DFT results

r2SCAN predicts that orthorhombic GePtS [Pca2₁, no. 29] has a cell volume per atom of 17.1 Å³/atom.
PBEsol+DMFT gives tetragonal MoO₂PSr [P4/mmm, no. 123] a maximum long-time d-shell magnetic moment in the paramagnetic phase of 0.189 μ_B, a largest instantaneous d-shell moment m_inst of 1.722 μ_B and a ratio of the quasiparticle effective mass to the band mass of 1.151.
MS1 gives NbMn2Fe [P4/mmm] a DOS within ~0.2 eV of E_F of 0.944 states/eV per atom, a Fermi velocity averaged over the Fermi surface of 3.019 10⁵ m/s, a spin polarization P close to the Fermi level of 27.18 % and a highest spin moment of any atom of 1.716 μ_B.
rVV10 predicts that Br₄C phase II (pressure: 4 GPa) has a CBM effective mass of 1.64 m_0.